Computed values

| Crystal | Symmetry | System | Method | Remark | ²⁹Si isotropic hyperfine coupling constant [MHz] | Axial component b of the ²⁹Si hyperfine tensor (A∥ = a + 2b) [MHz] |
|---|---|---|---|---|---|---|
| 3C-SiC | F-43m | Ag on Si's site, 3C polytype, charge -1, spin 1, about C3v symmetry, nucleus: Si with 4 C at 1.82 to 1.89 Å, 1.82 Å from the atom with the most spin, mean of 3 alike | DD-PBE0 on HSE06 geometries | the isotropic part lacks core polarization | 8.94 | 0.16 |
| diamond cubic silicon | Fd-3m, No. 227 | complex of a Ga substitutional and Mn in an interstitial position, charge +1, spin 5/2, about C3v symmetry, nucleus: Si with 4 Si at 2.35 to 2.36 Å, 4.62 Å from the atom with the most spin, mean of 3 alike | DD-PBE0 on HSE06 geometries | the isotropic part lacks core polarization | -1.82 | -0.29 |